Calculated properties

Crystal & System & Functional & Remark & Result \\
\hline
O₃(ads) → O₂(ads) + O(ads) on Ir(111) at an O precoverage of 5.8 nm⁻² & A = 1.03 nm² & r2SCAN+rVV10//rev-vdW-DF2 & not checked against measurements; an adsorbed state may be short-lived; it may split as it lands & reaction energy (each species adsorbed separately) -1.91 eV \\
carbon-depositing step CCHCHCC* → CCHCHC* + C* on the (101̄1) face of ruthenium & - & r2SCAN+rVV10//rev-vdW-DF2 & not checked against measurements & reaction energy (each species adsorbed separately) -1.35 eV \\
decomposition of adsorbed Co(CO)(NO) to adsorbed Co(NO) and adsorbed CO on Co/Si-terminated CoSi(100) & - & r2SCAN+rVV10//rev-vdW-DF2 & this method puts whole depositions too far uphill; the slab's lower magnetic state isn't used & reaction energy (each species adsorbed separately) 0.08 eV \\
clean W(110) & reaction Mo(PhEt)2 → C16H19Mo* + H* (by C-H scission; Mo(PhEt)2 = bis(ethylbenzene)molybdenum) at a full inhibitor layer of ethanol (bound by EtOH → C2H5O* + ½ H2; 6.7 per nm²), less one molecule per cell,, supercell area of 1.48 nm² & r2SCAN+rVV10 & not checked against measurements; the inhibitors move aside, over an unknown barrier; the reference layer relaxed to a lower form & reaction energy (from the separated reactants to the adsorbed products) -0.35 eV \\
the reaction COOH* → COH* + O* on Mo(321) & - & optB88-vdW//rev-vdW-DF2 & not checked against measurements & reaction energy (each species adsorbed separately) -1.22 eV \\
the reaction NH3* → NH2* + H* on Rh(111) precovered with 1.3 (Cp) per nm² & 1.57 nm² cell & rev-vdW-DF2 & not checked against measurements & reaction energy (each species adsorbed separately) 0.05 eV \\
the reaction NHN* → NH* + N* on Cu(111) & - & RPBE//rev-vdW-DF2 & not checked against measurements & reaction energy (each species adsorbed separately) 0.30 eV \\
amorphous-phase HfO₂ & reaction Hf-O + H2 → Hf-H + H-O of one molecule with one Hf-O bond, at one representative 2 Å Hf–O bond, attacked Hf coordinated by 5 O, leaving O by 4 Hf at 102°, 108° and 123° to that bond & rev-vdW-DF2 on r2SCAN+rVV10 geometries & the same calculation in r2SCAN+rVV10 missed its lab check on reaction energies; a learned potential made the glass; other bonds change too; the search is unsure in glasses with a metal; the attacked bond doesn't fully break & reaction energy (from the free gas and the empty glass, negative if favourable) 1.65 eV \\
α-cristobalite SiO2(101) with 4.9 single silanols per nm² & reaction O-AlMe2* + H2O + H2O → O-AlMe(OH)* + CH4 + H2O (co-reactant's ligand exchange; following O-H* + AlMe3 → O-AlMe2* + CH4; the grafted Al is bonded to one O and one OH of the surface), 1.63 nm² cell & ωB97M-V//r2SCAN+rVV10 & not checked against measurements & reaction energy (from the separated reactants to the separated products) -1.55 eV; reaction energy (from the separated reactants to the separated products, at the best site found) -1.82 eV; reaction energy (from the separated reactants to the adsorbed products, before desorption) -2.18 eV; desorption energy of both gaseous products 0.63 eV \\
surface step SiCl₃(ads) → SiCl₂(ads) + Cl(ads) on CsCl-structured RuSi(110) with mixed Ru/Si termination & - & rev-vdW-DF2 & not checked against measurements & reaction energy (each species adsorbed separately) 0.38 eV \\
reaction Al(iPr-amd)(C2H5)* → Al(iPr-amd)* + C2H5* on Al/Ni-terminated NiAl(110) & iPr-amd: N,N'-diisopropylacetamidinate & r2SCAN+rVV10//rev-vdW-DF2 & this method puts whole depositions too far uphill & reaction energy (each species adsorbed separately) 0.38 eV \\
a-Ta₂O₅ with an OH site density of 4.7 sites/nm² & reaction O-H* + Mo(PhEt)2 → O-Mo(PhEt)(PhEt·H)* (Mo(PhEt)2 = bis(ethylbenzene)molybdenum), supercell area of 1.27 nm² & rev-vdW-DF2//r2SCAN+rVV10 & not checked against measurements; one patch of a glass that a learned potential made; the path runs on past a lower product; the slab has a lower form & reaction energy (from the separated reactants to the adsorbed products) -0.66 eV \\